hydroxylated wurtzite ZnO(0001), with 5.6 bridging OH per nm², reaction O-ZnEt* + O3 → O-Zn(OOOEt)* (oxidant's insertion; following O-H* + ZnEt2 → O-ZnEt* + C2H6; the grafted Zn is bonded to one O and one OH of the surface), 1.08 nm² cell by rev-vdW-DF2//r2SCAN+rVV10 (remark: not checked against measurements; the polar slab has an unscreened field) → ΔE_rxn from the separated reactants to the product -2.83 eV
Si(OSiH3)3-H + HF2⁻ (Si-H cleavage in water, Si native oxide cluster model), associative pathway, 3 additional explicit waters, etchant concentration 1 mol/L by LC-ωPBE-D3(BJ)/SMD//B3LYP-D4 (remark: this method missed its lab check) → Gibbs free energy of the reactant complex relative to the separated reactants at 25 °C 38.8 kJ/mol, Gibbs energy of the first transition state relative to the separated reactants (Si-F forms and Si-O forms, 25 °C) 92.1 kJ/mol, ΔG of the first intermediate (adduct) vs. separated reactants at 25 °C 76.7 kJ/mol, Gibbs free energy of the second intermediate (adduct) relative to the separated reactants at 25 °C 43.1 kJ/mol, Gibbs energy of the third transition state relative to the separated reactants (Si-H breaks and H transfer, 25 °C) 88.5 kJ/mol, free energy of the product complex with respect to the isolated reactants at 25 °C -69.5 kJ/mol
TaClBr4 → TaClBr3 + Br (gas phase) by B2GP-PLYP-D3(BJ)//ωB97X-D3(BJ) (remark: not checked against measurements) → 0 K bond dissociation energy 3.06 eV
α-Al2O3(0001) (initially bare) at a coverage of 7.3 HCl/nm², removal of one surface atom as AlCl3(g), cell area 1.37 nm² by HSE06//r2SCAN+rVV10 (remark: not checked against measurements; a rebuilt layer, which a real surface needn't reach; an upper bound) → E_removal (easiest site found, any ligands from the surface) 0.64 eV
(2×2) phase of fcc-site O on Ir(111) at 1/4 ML coverage, N atom (bonded to N, and to Ir of the surface) of intact adsorbed N2, surface coverage 0.98 nm⁻² by PBEsol ΔSCF on r2SCAN+rVV10 geometries (remark: not checked against measurements) → N 1s BE shift vs. N bound to N in N2(g), with the adsorbate-free surface's work function added -3.58 eV
rhombohedral GaInZnO4 (No. 160), sodium on the gallium site (Na_{Ga}), ordered structure, charge state -2, phonon-carrier scattering neglected, directionally averaged by PBEsol (partly with r2SCAN force constants) + T-matrix and Boltzmann transport (remark: the same calculation in r2SCAN missed its lab check on dopants that give free carriers; the defect's scattering is probably a little low; the real, disordered material conducts heat much less well) → defect density required to reduce the lattice thermal conductivity by 10% at room temperature 5.8e+19 cm^-3
GaN, phosphorus on the nitrogen site (P_{N}), net magnetization 1 μB (q = +1), 0 μB (q = 0) by DD-r2SCAN (remark: from an extrapolated curve; such barriers missed their lab check, and real ones can be far lower) → hole capture barrier Eb (classical, CCD, initial charge state q = 0) 0.00 eV, Marcus-theory energy barrier to hole capture, initial charge 0 0.00 eV
a-SiO2 terminated by OH at an areal density of 4.1 nm⁻², band of the Si-O stretch of OH bonded to Si (mixed with the motion of the slab's own bonds; the higher in wavenumber of 2 such; 2 modes per cell) at the reacting site after the step O-H* + Hf(NEtMe)4 → O-Hf(NEtMe)3* + HNEtMe, simulation cell of 1.5 nm² by r2SCAN+rVV10 (remark: such values missed their lab check in r2SCAN+rVV10; one small patch, and a learned potential made the glass; the product may have lower forms) → harmonic vibrational frequency of the band's lowest mode 971 1/cm, max. harmonic freq. in the band 993 1/cm
HfO2, O primary knock-on atom (PKA), monoclinic baddeleyite structure, axes a < b < c, β = 99°, bonded to 3 Hf, 192-atom cell at 0 K, kicked about 3° off the line of one of its bonds, towards that neighbour, 3° from pointing at a bonded neighbour, 68° from the c axis, on a line that passes 0.1 Å from the Hf atom 2.0 Å ahead, one trajectory after a recoil of 35.7 eV by r2SCAN molecular dynamics (remark: the pseudopotentials are a few % off in the closest collision) → PE at 27.55 fs, referenced to the perfect lattice 18.18 eV, PE at 42.14 fs, referenced to the perfect lattice 18.68 eV, PE at 62.55 fs, referenced to the perfect lattice 23.23 eV, PE at 94.24 fs, referenced to the perfect lattice 22.32 eV, PE at 139.67 fs, referenced to the perfect lattice 19.91 eV, PE at 210.29 fs, referenced to the perfect lattice 15.81 eV
gaseous VI3 by ωB97M(2)//PBE0-D3(BJ) → ΔE(BS singlet − triplet) 35.8 kJ/mol
initially unpassivated nickel (110) surface with hydrogen adsorbed to an areal density of 5.9 atoms/nm², reaction 1/2 H2(g) → H(surface), cell area 0.68 nm² by RPBE//r2SCAN+rVV10 (remark: r2SCAN+rVV10 missed its lab check; its electronic state is in doubt) → mean energy change of the reaction on going from zero to this coverage -0.26 eV, mean differential reaction energy over the coverage step from 2.9 per nm² to this coverage -0.31 eV
gaseous BH2(NEtMe), name: (ethylmethylamino)borane by ωB97X-D3(BJ) → zero-point vibrational energy 3.650 eV